Computed values

formula; symmetry; functional; lattice constant a [Å]; lattice constant b [Å]; lattice constant c [Å]; density [g/cm³]; mean distance to the nearest neighbour [Å]; mean distance from C to its 4 nearest neighbours [Å]
Ge2CSi7; P1; r²SCAN; 3.710; 5.247; 9.892; 3.226; 2.189; 2.018